{"compound": "Fe3Al", "space_group": "P63/mmc", "system": "at 12 GPa", "method": "MACE-MPA-0 (machine-learned potential)", "enthalpy relative to the Fm-3m structure [meV/atom]": 24.07}
{"compound": "Pb₂ZrRuO₆", "space_group": "R3m", "system": "external pressure of 8 GPa", "method": "MACE-MPA-0 (machine-learned potential)", "enthalpy relative to the Fm-3m structure [meV/atom]": 0.00}